Calculated properties

## Pb-doped Sr3Ti2O7 (Ruddlesden-Popper phase, 2 Sr replaced per 2 formula units), lowest arrangement found, stress-free, space group P-1, the ideal Ruddlesden-Popper cell's axes a ≤ b
DFT (PBEsol) results
remark: the same calculation in r2SCAN+rVV10 missed its lab check
soft-mode frequency along a: 100 cm-1
soft-mode frequency along b: 134 cm-1
soft-mode frequency along c: 67 cm-1
soft-mode share of the ionic permittivity along a: 0.72
soft-mode share of the ionic permittivity along b: 0.45
soft-mode share of the ionic permittivity along c: 0.16

## gas-phase ligand exchange TiCpCl3 + Al(CH3)3 → Ti(CH3)CpCl2 + Al(CH3)2Cl
transition-state theory with Eckart tunneling on PBE0-D3(BJ)//ωB97X-D3(BJ) results
remark: not checked against measurements; overstated, as the saddle lies below the reactants
log10 of the rate constant in cm³ molecule⁻¹ s⁻¹ (100 °C, high-pressure limit): -17.5
log10 of the rate constant in cm³ molecule⁻¹ s⁻¹ (200 °C, high-pressure limit): -17.4
log10 of the rate constant in cm³ molecule⁻¹ s⁻¹ (300 °C, high-pressure limit): -17.2
log10 of the rate constant in cm³ molecule⁻¹ s⁻¹ (400 °C, high-pressure limit): -17.1